Calculated properties

compound, system, theory, remark, result
a free-standing (100) film of 8 cation layers cut from tetragonal (P42/nmc) ZrO2, "indexed on a 3.6 × 3.6 × 5.2 Å cell, with 3 × (O added as a peroxide) on each face per 37 Å² cell", r²SCAN on r²SCAN+rVV10 geometries, "not checked against measurements; it may have no barrier to the lower form; rough, as the bare film leaves this phase; only metastable", "E_ads per O bound as peroxide (vs. bare film + O2, negative if favorable) 0.713 eV"
free-standing (110) slab of tetragonal (P42/nmc) HfO2 with 6 cation layers, "indices referred to a 3.6 × 3.6 × 5.2 Å cell, 1 O adsorbed as peroxide per 26 Å² surface cell on each side", one-shot HSE06 on r²SCAN+rVV10 orbitals and geometries, not checked against measurements; it may have no barrier to the lower form; the bare film was held to its symmetry; only metastable, "E_ads per O bound as peroxide (vs. bare film + O2, negative if favorable) 0.046 eV; ionization potential change ΔI compared with the bare slab (bulk valence band top to vacuum level, both faces averaged) -0.30 eV"